{"formula": "FeCo", "case": "(110) slab, ≈10 Å thick, Co → Ru substitution at the outermost Co sites", "xc": "WC", "work function Φ [eV]": 5.11}